Calculations on the Y(i) defect in YAuS2 [R-3m] (in the growth that favours it most) with r2SCAN+rVV10 with HSE06 band edges (remark: further charges may be stable) yield a formation energy E_f of the defect with charge +3 for a Fermi level at the top of the valence band of 0.15 eV, a formation energy E_f of the defect with charge +2 for a Fermi level at the top of the valence band of 1.10 eV and a formation energy E_f of the defect with charge +1 for a Fermi level at the top of the valence band of 1.85 eV. With DD-RSH-CAM, we obtain for the V(O) defect in cubic scandium(III) oxide a ZPL for capture of a valence-band hole (initial charge state +1) of 4.16 eV, an E_rel (h⁺ capture at q = +1) of 1.23 eV, an avg. phonon energy (h⁺ capture at q = +1) of 61 meV, a lower bound on the Huang–Rhys factor S for hole capture in charge state +1 of 20.1, a ΔEb (classical, nonradiative hole capture, q = +1) of 1.75 eV and a luminescence band maximum for radiative capture of a hole by the defect with charge +1 of 2.93 eV. Calculations on a random alloy of V0.25Lu0.75B2 [P6/mmm] with r2SCAN yield an average V–B nearest-neighbor distance of 2.50 Å and an average Lu–B nearest-neighbor distance of 2.56 Å. With HSE06, we obtain for the Mg(Na) defect in antifluorite disodium selenide a (+/0) defect level above the top of the valence band of 2.96 eV and a (+/0) defect level below the bottom of the conduction band of 0.09 eV. Calculations on the Mg(Ga) defect in AgGaGeS4 (silver gallium germanium sulfide) [I-4] with r2SCAN with HSE06 band edges (remark: further charges may be stable) yield an unpaired-electron count n_unp at a net charge of 0 of 1 and an unpaired-electron count n_unp at a net charge of -1 of 0.00. Calculations on a (111) slab of AuBe5-type ZrNi5 [F-43m] (half a plane of Ni termination above Ni and Zr and, on the other side, half a plane of Ni termination above 3 Ni) with r2SCAN yield a γ_avg of 2.40 J m⁻² and an azimuthally averaged mean surface stress (tensile > 0) of 0.8 N/m. Calculations on a (111) slab of B1 neodymium monophosphide (half a plane of P termination above Nd) with r2SCAN yield a direction-averaged surface stress (tensile positive) of -0.8 N/m. With r2SCAN, we obtain for a (001) slab of Cs2H2SiP4O14 [P-1] (Cs termination above O and O, from the bulk band edges) an E_vac − E_VBM of 6.31 eV. Calculations on migration of the aluminum interstitial in BAs (boron monoarsenide) [F-43m] (zinc-blende, 1+ charge state) with r2SCAN (remark: In r2SCAN a form with the displaced host atom further from the guest, or the host further rearranged, lies up to 0.7 eV below the lowest compact form) yield a ΔEm for 3D migration of 0.91 eV. With r2SCAN+U, we obtain for a (100) slab of spinel manganese(II) chromite (half a plane of Mn termination above 2 O, from the bulk band edges) an E_vac − E_VBM of 4.93 eV. Calculations on B vacancy in wurtzite BP [P63mc] with r2SCAN with HSE06 band edges (remark: further charges may be stable) yield an emission FWHM at 300 K for electron capture in charge state 0 of 0.24 eV. With r2SCAN, we obtain for a (10-11) slab of CaAl2Ge2 [P-3m1] (Al termination above Ge) a direction-averaged surface stress (tensile positive) of 0.5 N/m.